- lone O adatom on free-standing phosphorene-like (puckered) monolayer GeSe: HSE06 (remark: the same atoms are lower as another defect; such sites, shapes and spins missed their lab check) height of the O atom above the sheet's outer atomic plane (charge 0) 0.75 Å, Bader charge of the O atom (charge 0) -1.26 e, net spin moment (charge -1) 1 μB, distance from the O atom to its nearest neighbour, Ge (charge -1) 1.77 Å, Bader charge of the O atom (charge -1) -1.28 e, net spin moment (charge -2) 0.0 μB